Compound; Symmetry; Case; Method; Remark; Result
trigonal Zn3MgSSe3; P3m1; -; PBEsol; -; volume per atom 22 Å3/atom
hexagonal CuFe3Sc2(10-10); P63/mmc; 8.3 Å thick film; HSE06; -; work function 3.2 eV
tetragonal Hf2La2O5Se2(101); I4/mmm; 4.0 Å thick film; HISS+SOC; -; computed band-gap energy 3.6 eV
Li2BaMnV2O8; P-3; -; HSE06; -; "computed maximum bandgap in the neighbourhood of the Fermi energy 3.382 eV; computed electronic gap between occupied and empty levels 3.382 eV; maximum local spin moment 4.381 Bohr magnetons"
tetragonal InSc2S4; I41/amd; neutral missing S atom, supercell size: 28 atoms; LDA; -; density of states within about 0.4 eV of the Fermi energy 0.307 states/eV per atom
hexagonal Cu2PtY3Mg3; P-62m; -; MS-B86bl; -; density of states within about 0.4 eV of the Fermi energy 0.884 states/eV per atom
orthorhombic Ti2Pb3SrO8; Amm2; -; r2SCAN; doubtful; electron effective mass 0.70 m0
tetragonal La4Ba2Sb3O2(101); I4/mmm; 14.5 Å thick film; HSE06; doubtful: it includes the strain energy of another functional's geometry; surface formation energy 0.7 J m-2
orthorhombic Al4P2AsSb; Amm2; Se at the As position, on 1 of 6 sublattice sites; optB88-vdW; doubtful: it includes the strain energy of another functional's geometry; substitution energy E_sub 0.2 eV
Ag3Cu7; P4/mmm; (101) surface, 5.6 Å film; r2SCAN; -; computed band-gap energy 0.0 eV
Ga4AlN4P; Imm2; -; r2SCAN; -; density of states within about 0.4 eV of the Fermi energy 0.041 states/eV per atom
filled skutterudite Fe4YP12; -; Se at the P position, 8.33% Se doping; BEEF-vdW; doubtful: the average over energy may be far from the value at the Fermi level itself, and can even change the other way; density of states within about 0.4 eV of the Fermi energy 0.143 states/eV per atom